First-principles data

HSE06-D3(BJ)//r²SCAN+rVV10 gives the etch reaction CrF3(s) + 3 HCl(g) → CrCl3(g) + 3 HF(g) of bulk solid phase of CrF3 (R-3c) (remark: only r2SCAN+rVV10 has a lab check's verdict) an overall reaction energy per atom removed of 2.91 eV.
HISS predicts that a substitutional Si impurity at the Ga site adjacent to a substitutional N impurity at the O site in monoclinic InGaZnO4 (IGZO) (P2/m, monoclinic) (with its cations ordered, on the O site with 2 Ga + 2 Zn neighbours at a mean 2.03 Å, net spin 1 μB at charge +1 and 0 μB at charge 0) has a mass-weighted displacement ΔQ between charge states +1 and 0 of 3.90 amu^½ Å and a largest single-atom relaxation between charge states +1 and 0 of 0.32 Å.
DD-PBE0 on HSE06 geometries gives a substitutional La impurity at the Al site adjacent to a substitutional Ga impurity at the Al site in sapphire (aluminum oxide) (charge +1, spin 1/2, about C1 symmetry, nucleus: La with 10 O at 2.14 to 3.04 Å, part of the defect, 4.16 Å from the atom with the most spin) (remark: the isotropic part lacks core polarization) an isotropic hyperfine constant a_iso of ¹³⁹La of 43.2 MHz and an anisotropic HF constant b of ¹³⁹La (defined by A∥ = a + 2b) of 34.3 MHz.
DFT-HSE06 predicts that Ca on Al's site next to a vacancy of Al in wurtzite AlN (P63mc) (net spin 2 μB at charge -2 and 1 μB at charge -3, in a metastable form at charge -2) (remark: the pair isn't bound at some charges; the carrier changes its orbital on the way; from an extrapolated curve; such barriers missed their lab check, and real ones can be far lower) has an E_b,n (classical, CC diagram, q = -2 before capture) of 1.54 eV and a classical hole capture barrier at charge -3 from the configuration coordinate diagram of 1.66 eV.
optB88-vdW//rev-vdW-DF2 predicts that Ru(Me-amd)2(CO)2 adsorbed on Ru(0001) precovered with 10.1 H per nm² (1.59 nm² cell, Me-amd: N,N'-dimethylacetamidinate) (remark: the same calculation in rev-vdW-DF2 missed its lab check on clean surfaces; the search may have missed a lower arrangement of the layer) has a ΔE_ads (negative for stable adsorption) of -3.57 eV and a change in adsorbate binding energy from the clean surface (positive = weakened, negative = strengthened) of 1.05 eV.
PBEsol on r²SCAN+rVV10 geometries gives (0001)-oriented wurtzite-type AlN between Ru(0001) electrodes at zero bias (8 cation planes thick, hcp Ru strained to fit the film, abrupt single-domain model, with 1/3 H added for each outermost cation at its top interface) (remark: not checked against measurements; sensitive to the k-mesh) a polarisation-induced change in mean electron barrier Δφ_n (both interfaces, up state minus down state) of -0.09 eV.
r²SCAN+rVV10 gives the reaction Zr* + 4 F* + 3 HCOOH(g) → Zr vacancy + ZrF(HCOO)3(g) + 3 HF(g) at a top Zr atom (originally bonded to 6 F) on β-ZrF4 (-111) surface (1.80 nm² cell) (remark: this method missed its lab check on which materials etch) an overall reaction energy per atom removed of 3.24 eV.
r²SCAN+rVV10 gives HfO2 (polar orthorhombic Pca2₁) doped with Y on 12.5% of the cation sublattice and charge-balanced by vacancies on 3.12% of O sites ((001) film at +2% biaxial strain, one quasi-random Hf28Y4O62 cell, single domain, axis 1 the long one and 3 along the polarization as counted from fluorite) (remark: not checked against measurements) an e33 piezoelectric coefficient of -1.83 C m⁻², an e31 piezoelectric coefficient of -2.57 C m⁻², an e32 piezoelectric coefficient of -1.71 C m⁻², an e15 piezoelectric coefficient of -0.42 C m⁻² and an e24 piezoelectric coefficient of 0.40 C m⁻².
PBE0-D3(BJ)//ωB97X-D3(BJ) predicts that the gas-phase dissociative ionization e⁻ + Nb(O)H(OiPr)2 → Nb(O)H(OiPr) + OiPr⁺ (rearranged) + 2 e⁻ (remark: not checked against measurements) has a thermochemical threshold at 0 K of 10.47 eV.
r²SCAN on HSE06 geometries predicts that a F interstitial adjacent to a substitutional B impurity at the Si site in 4H-silicon carbide (P6_3mc, hexagonal) (4H polytype, charge -1, spin 1/2, on the quasi-cubic site of Si, about C1 symmetry, nucleus: C with 4 Si at 1.88 to 1.91 Å, 3.31 Å from the atom with the most spin) (remark: this charge is never the stable one) has a Voronoi atomic spin population ρ of 0.026 electrons.
r²SCAN+rVV10 on r²SCAN geometries gives the recoil ejection of H from the surface of a-SiO2 with free OH (reconstructed) + 5.5 HF nm⁻² (kick along the outward normal to the H atom and not to its ligands, which has 1 H-F bond to the surface or its ligands and lies 2.42 Å below the highest atom, 1.45 nm² cell at 0 K) (remark: not checked against measurements; a learned potential made the glass) a frozen-geometry removal energy E_rem of neutral H of 6.06 eV.
r²SCAN on HSE06 geometries predicts that a substitutional Al impurity at the Si site in tetragonal ZrSiO4 (zirconium orthosilicate) (I4_1/amd, tetragonal) (charge 0, spin 1/2, about Cs symmetry, nucleus: Si with 4 O at 1.62 to 1.64 Å, 3.98 Å from the atom with the most spin) (remark: a lower, rearranged state exists) has a Voronoi atomic spin population ρ of 0.000 electrons.